With r²SCAN, we obtain for TiPt (space group Pnma) a ρλ along the worst axis of 32.7 ×10⁻¹⁶ Ω m². With r²SCAN+rVV10, we obtain for Mn2 Ni1 Se3 (space group P2_1/m) a compression modulus of 41 GPa. With r²SCAN+rVV10, we obtain for Br6 Na1 Ru1 (space group P4_2/m) a Néel temperature of 34 K, a mean-field ordering temperature of 88 K, a paramagnetic Curie temperature θp of -71 K, a width of the magnon spectrum of 18 meV and a fastest spin-wave speed of 12 km s⁻¹. With r²SCAN+rVV10, we obtain for Cl4 Cs2 F2 Ta1 (space group C2/m) a b-axis electron effective mass of 11 m0 and an electron effective mass along a of 13 m0. With r²SCAN, we obtain for Ga3Al2 (space group P-1) a volume of 17.0 Å³/atom. Calculations on Ho2Ru2O7 (space group Fd-3m) with r²SCAN yield a compression modulus of 215 GPa. Calculations on Cs2 K1 Pa3 S8 (space group Cm) with r²SCAN+rVV10 yield a theoretical SOC-corrected band gap of 0.00 eV. With r²SCAN, we obtain for Fe1 Ga1 Nd3 S7 (space group P6_3) an average Bader volume of Nd of 18.8 Å3, an average Bader volume of Fe of 10.8 Å3, an average Bader volume of Ga of 11.6 Å3 and an average Bader volume of S of 26.5 Å3. With r²SCAN, we obtain for Co5 P3 Y1 (space group Cmcm) a theoretical VBM–CBM gap of 0.00 eV. Calculations on La1 Pd2 Sn3 (space group Pbcm) with r²SCAN yield a DOS at EF with SOC of 0.38 per eV per atom. With r²SCAN, we obtain for HfPd4Au2 (space group P1) an average Bader volume of Hf of 12.3 Å3, an average Bader volume of Pd of 16.2 Å3 and an average Bader volume of Au of 18.2 Å3. With r²SCAN+rVV10, we obtain for NaLiPu2Se4 (space group Cmcm) a formation energy relative to the convex hull of 58 meV per atom, a cohesion energy of 4.31 eV atom⁻¹, a mass per unit volume of 6.62 g/cm3 and a formation energy E_f calculated with spin–orbit coupling (SOC) of -1.671 eV atom⁻¹. With r²SCAN, we obtain for Fr2LiIr(CN)6 (space group Fm-3m) a r2SCAN band gap before spin-orbit correction of 5.72 eV. Calculations on TlCrGe2Cl8 (space group P-3) with r²SCAN+U+rVV10 yield an electron eff. mass (ab plane) of 2.6 m0 and a me*[001] of 32 m0. Calculations on Ag1 Sb2 Zr6 (space group P-62m) with r²SCAN yield a modulus of rigidity (G) of 57.4 GPa, a Young's modulus of 148 GPa, a ν of 0.29, a mass per unit volume of 7.42 g/cm3, a bulk modulus −V(∂P/∂V) of 116 GPa and an A^U of 0.27. With r²SCAN, we obtain for RbGaSiO4 (space group P31c) an average Bader volume of Rb of 24.9 Å3, an average Bader volume of Ga of 8.7 Å3, an average Bader volume of Si of 2.8 Å3 and an average Bader volume of O of 17.3 Å3.